According to DFT-LDA, Pb$_{4}$C$_{3}$Ge (#25) has a mean density of states in a window of roughly ±0.2 eV centred on E$_{F}$ of 0.459 states/eV per atom.